Simulation summary

We ran r²SCAN on Zn$_2$VTi$_3$ (Cmmm) and found that its mean Bader charge on titanium atoms is 0.95 e, its mean Bader charge on vanadium atoms is -0.56 e and its mean Bader charge on zinc atoms is -1.14 e.

When C20H10F2N2O2 (P21/c) is calculated with r2SCAN+rVV10, the mean Bader charge on carbon atoms is 0.24 e, the mean Bader charge on hydrogen atoms is 0.18 e, the mean Bader charge on oxygen atoms is -1.22 e, the mean Bader charge on nitrogen atoms is -1.37 e and the mean Bader charge on fluorine atoms is -0.69 e.

When Ru$_3$Ce$_2$Ge$_5$ (Ibam) is calculated with r²SCAN, the mean Bader charge on cerium atoms is 1.51 e, the mean Bader charge on ruthenium atoms is -0.67 e and the mean Bader charge on germanium atoms is -0.21 e.

When C$_{12}$H$_9$CdN$_3$O$_4$ (P$\bar{1}$) is calculated with r2SCAN+rVV10, the mean Bader charge on cadmium atoms is 1.38 e, the mean Bader charge on carbon atoms is 0.48 e, the mean Bader charge on oxygen atoms is -1.26 e, the mean Bader charge on nitrogen atoms is -0.97 e and the mean Bader charge on hydrogen atoms is 0.10 e.

We ran r²SCAN on CaAg4In8 (I4/mmm) and found that its mean Bader charge on calcium atoms is 1.39 e, its mean Bader charge on silver atoms is -0.35 e and its mean Bader charge on indium atoms is 0.00 e.

We ran r2SCAN+rVV10 on BiNa$_2$AsTe$_4$ (P2/m) and found that its mean Bader charge on sodium atoms is 0.84 e, its mean Bader charge on bismuth atoms is 0.86 e, its mean Bader charge on arsenic atoms is 0.35 e and its mean Bader charge on tellurium atoms is -0.72 e.

When Co$_3$YP$_2$ (Pmmn) is calculated with r²SCAN, the mean Bader charge on yttrium atoms is 1.71 e, the mean Bader charge on cobalt atoms is -0.01 e and the mean Bader charge on phosphorus atoms is -0.85 e.

We ran r2SCAN+rVV10 on CaNa$_6$Br$_8$ (Fm$\bar{3}$m) and found that its mean Bader charge on sodium atoms is 0.87 e, its mean Bader charge on calcium atoms is 1.55 e and its mean Bader charge on bromine atoms is -0.85 e.

We ran r2SCAN+rVV10 on C$_3$H$_3$N$_3$S$_3$ (P$\bar{1}$) and found that its mean Bader charge on carbon atoms is 0.66 e, its mean Bader charge on hydrogen atoms is 0.50 e, its mean Bader charge on nitrogen atoms is -1.32 e and its mean Bader charge on sulfur atoms is 0.16 e.

When Rb$_2$CsGe$_2$Cl$_7$ (C2/m) is calculated with r2SCAN+rVV10, the mean Bader charge on cesium atoms is 0.89 e, the mean Bader charge on rubidium atoms is 0.88 e, the mean Bader charge on germanium atoms is 1.16 e and the mean Bader charge on chlorine atoms is -0.71 e.

We ran r2SCAN+U on BiMn6O8(PO4) (F-43m) and found that its mean Bader charge on bismuth atoms is 2.00 e, its mean Bader charge on manganese atoms is 1.73 e, its mean Bader charge on phosphorus atoms is 3.88 e and its mean Bader charge on oxygen atoms is -1.36 e.

When C$_2$H$_6$Cd$_3$I$_6$N$_2$O$_2$ (Pnnm) is calculated with r2SCAN+rVV10, the mean Bader charge on cadmium atoms is 0.96 e, the mean Bader charge on carbon atoms is 1.53 e, the mean Bader charge on oxygen atoms is -1.26 e, the mean Bader charge on nitrogen atoms is -1.34 e, the mean Bader charge on hydrogen atoms is 0.36 e and the mean Bader charge on iodine atoms is -0.48 e.